Simulation summary

With optB88-vdW, we obtain for BaLaPd2Ga2 (P-3m1) an atomic volume of 24.9 Å^3/atom.
Calculations on VMo2Ti (F-43m) with HSE12s yield a density of states N(E) averaged over approximately EF ± 0.2 eV of 1.126 states/eV per atom and an average band velocity magnitude at EF of 4.961 10⁵ m/s.